DFT results

When a Ga atom (bonded to 4 O at 1.80 to 1.91 Å) in amorphous InGaZnO4 of low density (5.53 g/cm³) (defect-free, quenched sample 1) is calculated with r2SCAN with semicore states (remark: such values missed their lab check; a learned potential made the glass), the quadrupole coupling C_Q of ⁷¹Ga is 20.8 MHz.